First-principles data

| formula | case | method | remark | ¹⁰⁵Pd isotropic hyperfine coupling constant A_iso [MHz] | axial term (A∥ − a)/2 of the hyperfine interaction with the palladium-105 nucleus [MHz] |
|---|---|---|---|---|---|
| ZnO | Pd substituting for Zn, charge -1, spin 1/2, about Cs symmetry, nucleus: Pd with 3 O at 2.10 to 2.31 Å, part of the defect and with the most spin | hybrid DFT (HSE06) | transition-metal guests' couplings missed their lab check; the orbital term is left out, and may be large | -29.4 | 37.9 |